Cs4Pu3Si4O17 (space group C2/m, monoclinic) by DFT-r2SCAN -> formation energy -2.93 eV per atom
lithium silver magnesium fluoride (LiAgMgF4) (space group Imma, orthorhombic) by DFT-r2SCAN -> electron mass (along c) 0.63 m_e, electron mass (along b) 0.67 m_e, electron mass (along a) 0.72 m_e
sodium protactinium neptunium telluride (Na3PaNp2Te6) (space group C2/m, monoclinic) by r²SCAN+rVV10 -> mean Bader charge (Na) 0.85 e, mean Bader charge (Pa) 1.83 e, mean Bader charge (Np) 1.61 e, mean Bader charge (Te) -1.27 e
(O2)SnF5 (space group C2, monoclinic) by r²SCAN+rVV10 shifted to the HSE06 gap -> onset of direct absorption at 1 per μm 2.87 eV, theoretical onset above band gap 0.01 eV, onset of direct absorption at 10 per μm 2.92 eV, direct absorption at 589 nm 0.00 per μm, efficiency of an ideal solar cell 0.5 μm thick by direct absorption 4.5 %